First-principles data

Calculations on rock-salt scandium antimonide in Fm-3m with SevenNet-0 (machine-learned potential) yield a Hill shear modulus of 13.06 GPa, an E_VRH of 36.23 GPa, an elastic modulus C11 of 99.97 GPa, an elastic modulus C12 of 29.75 GPa, an elastic modulus C44 of 5.75 GPa and a Poisson's ratio from the Hill-averaged bulk and shear moduli of 0.386. With PET-OMat-S (machine-learned potential), we obtain for Co6HfGe4 in P-6m2 a Hill shear modulus of 82.98 GPa, an E_VRH of 215.9 GPa, an elastic modulus C11 of 273.2 GPa, an elastic modulus C12 of 128.4 GPa, an elastic modulus C13 of 134.7 GPa and an elastic modulus C33 of 284.2 GPa. Calculations on MgSnBr6 in R-3 with SevenNet-0 (machine-learned potential) yield a Hill shear modulus of 11.56 GPa, an E_VRH of 28.85 GPa, an elastic modulus C11 of 31.01 GPa, an elastic modulus C12 of 8.67 GPa, an elastic modulus C13 of 13.35 GPa and an elastic modulus C33 of 42.27 GPa. Calculations on LuZnSn2 in P4/nmm with PET-OMAD-S (machine-learned potential) yield a Hill shear modulus of 30.93 GPa, an E_VRH of 81.38 GPa, an elastic modulus C11 of 111.8 GPa, an elastic modulus C12 of 67.01 GPa, an elastic modulus C13 of 52.44 GPa and an elastic modulus C33 of 98.83 GPa. With PET-OMat-S (machine-learned potential), we obtain for WMoN2 in P-6m2 (cell parameters taken from NbMoN2) a Hill shear modulus of 109.0 GPa, an E_VRH of 291.3 GPa, an elastic modulus C44 of 69.83 GPa, a Poisson's ratio from the Hill-averaged bulk and shear moduli of 0.336, a polycrystalline P-wave velocity of 6.062 km/s and a transverse acoustic velocity v_T in polycrystalline form of 3.011 km/s. With MACE-MPA-0 (machine-learned potential), we obtain for Hf3Zr2In3 in Immm a Hill shear modulus of 48.97 GPa, an E_VRH of 128.0 GPa, a Poisson's ratio from the Hill-averaged bulk and shear moduli of 0.307, a polycrystalline P-wave velocity of 4.181 km/s, a transverse acoustic velocity v_T in polycrystalline form of 2.208 km/s and a Debye temperature from elastic wave velocities of 262.5 K. With Stillinger-Weber (force field), we obtain for Cd4Hg3Se3Te4 in R3m a Hill shear modulus of 20.31 GPa, an E_VRH of 53.20 GPa, an elastic modulus C11 of 75.49 GPa, an elastic modulus C12 of 32.46 GPa, an elastic modulus C13 of 30.76 GPa and an elastic modulus C33 of 80.05 GPa. With r²SCAN, we obtain for Rb2CaMgAs2 in P-4m2 a Hill shear modulus of 14.72 GPa, an E_VRH of 37.11 GPa, an elastic modulus C11 of 54.52 GPa, an elastic modulus C12 of 12.18 GPa and an elastic modulus C13 of 15.42 GPa. Calculations on FeNi4Zn3 in P4/mmm with SevenNet-l3i5 (machine-learned potential) yield a Hill shear modulus of 48.04 GPa, an E_VRH of 130.5 GPa, an elastic modulus C11 of 218.0 GPa, an elastic modulus C12 of 95.63 GPa, an elastic modulus C13 of 142.0 GPa and an elastic modulus C33 of 181.6 GPa. With PET-OMAD-S (machine-learned potential), we obtain for Ta2NbW5 in Cmmm a Hill shear modulus of 82.19 GPa, an E_VRH of 221.8 GPa, a maximum zone-centre vibrational frequency of the computational cell of 241.0 cm-1, a total-energy difference E − E(ordered I4/mmm) of 2.362 meV/atom, a Poisson's ratio from the Hill-averaged bulk and shear moduli of 0.349 and a polycrystalline P-wave velocity of 4.503 km/s. Calculations on TaW2Ti4V2 in C2/m with MACE-MPA-0 (machine-learned potential) yield a Hill shear modulus of 43.03 GPa, an E_VRH of 117.0 GPa, a Poisson's ratio from the Hill-averaged bulk and shear moduli of 0.360, a polycrystalline P-wave velocity of 4.508 km/s, a transverse acoustic velocity v_T in polycrystalline form of 2.110 km/s and a Debye temperature from elastic wave velocities of 280.2 K. Calculations on BaCa3Pd6Cu2 in R3m with MACE-MPA-0 (machine-learned potential) yield a Hill shear modulus of 31.55 GPa, an E_VRH of 82.59 GPa, an elastic modulus C11 of 122.3 GPa, an elastic modulus C12 of 49.49 GPa, an elastic modulus C13 of 44.68 GPa and an elastic modulus C33 of 125.6 GPa. Calculations on Zn2In2S2Se3 in P-3m1 with LDA yield a Hill shear modulus of 22.34 GPa, an E_VRH of 58.86 GPa, an elastic modulus C11 of 98.60 GPa, an elastic modulus C12 of 43.10 GPa and an elastic modulus C13 of 28.02 GPa. Calculations on Mn3Zn in R-3m with PET-OMat-S (machine-learned potential) yield a Hill shear modulus of 74.28 GPa, an E_VRH of 165.7 GPa, an elastic modulus C11 of 197.8 GPa, an elastic modulus C12 of 3.83 GPa, an elastic modulus C13 of -0.29 GPa and an elastic modulus C33 of 246.8 GPa. With SevenNet-0 (machine-learned potential), we obtain for HfCuSi in P63/mmc a Hill shear modulus of 45.13 GPa, an E_VRH of 121.9 GPa, an elastic modulus C11 of 204.3 GPa, an elastic modulus C12 of 106.4 GPa, an elastic modulus C13 of 113.6 GPa and an elastic modulus C33 of 156.3 GPa. Calculations on CsNa2PSe4 in I-42m with PET-MAD-S 1.6+D3(BJ) (machine-learned potential) yield a Hill shear modulus of 8.68 GPa, an E_VRH of 23.17 GPa, an elastic modulus C11 of 45.51 GPa, an elastic modulus C12 of 20.92 GPa, an elastic modulus C13 of 12.89 GPa and an elastic modulus C33 of 31.42 GPa. With MACE-MPA-0 (machine-learned potential), we obtain for Y5ScPt3Pd3 in Imm2 a Hill shear modulus of 31.56 GPa, an E_VRH of 85.43 GPa, a Poisson's ratio from the Hill-averaged bulk and shear moduli of 0.353, a polycrystalline P-wave velocity of 3.888 km/s, a transverse acoustic velocity v_T in polycrystalline form of 1.852 km/s and a Debye temperature from elastic wave velocities of 224.9 K. With PET-MAD-S 1.6 (machine-learned potential), we obtain for Li2Ba2SbBi in P-6m2 a Hill shear modulus of 22.32 GPa, an E_VRH of 52.84 GPa, an elastic modulus C11 of 62.07 GPa, an elastic modulus C12 of 10.33 GPa, an elastic modulus C13 of 16.53 GPa and an elastic modulus C33 of 41.93 GPa. With PBEsol, we obtain for KIrSe2 in P-3m1 (cell parameters taken from KIrS2) a Hill shear modulus of 41.93 GPa, an E_VRH of 111.9 GPa, an elastic modulus C11 of 175.1 GPa, an elastic modulus C12 of 103.3 GPa and an elastic modulus C13 of 81.63 GPa. Calculations on Ca2Si3O8 in C2/m with SevenNet-l3i5 (machine-learned potential) yield a Hill shear modulus of 54.80 GPa, an E_VRH of 145.7 GPa, a Poisson's ratio from the Hill-averaged bulk and shear moduli of 0.330, a polycrystalline P-wave velocity of 7.857 km/s, a transverse acoustic velocity v_T in polycrystalline form of 3.959 km/s and a Debye temperature from elastic wave velocities of 600.1 K. Calculations on Y2Pt4ZnGa3 in P-4m2 with SevenNet-0 (machine-learned potential) yield a Hill shear modulus of 13.61 GPa, an E_VRH of 39.45 GPa, an elastic modulus C11 of 133.4 GPa, an elastic modulus C12 of 126.0 GPa, an elastic modulus C13 of 118.2 GPa and an elastic modulus C33 of 166.3 GPa. With CHGNet 0.3.0 (machine-learned potential), we obtain for body-centered cubic niobium a Hill shear modulus of 9.63 GPa, an E_VRH of 28.21 GPa, an elastic modulus C11 of 163.5 GPa, an elastic modulus C12 of 116.0 GPa, an elastic modulus C44 of 4.72 GPa and a Poisson's ratio from the Hill-averaged bulk and shear moduli of 0.464. Measurements on it find a shear modulus of 37 GPa, a Young's modulus of 100 GPa (bcc, 293 K), a C11 of 240.2 GPa (bcc, single crystal, 298 K), a C12 of 135 GPa (bcc), a C44 of 29 GPa (bcc, single crystal, 300 K, adiabatic) and a Poisson's ratio of 0.39 (bcc). With PET-MAD-S 1.6 (machine-learned potential), we obtain for LiBGeS4 in I-4 a Hill shear modulus of 26.54 GPa, an E_VRH of 66.44 GPa, an elastic modulus C11 of 76.45 GPa, an elastic modulus C12 of 17.03 GPa, an elastic modulus C13 of 37.32 GPa and an elastic modulus C33 of 66.72 GPa. Calculations on LuS2 in C2/m with MACE-MPA-0 (machine-learned potential) yield a Hill shear modulus of 31.69 GPa, an E_VRH of 83.81 GPa, a Poisson's ratio from the Hill-averaged bulk and shear moduli of 0.322, a polycrystalline P-wave velocity of 4.469 km/s, a transverse acoustic velocity v_T in polycrystalline form of 2.288 km/s and a Debye temperature from elastic wave velocities of 272.9 K.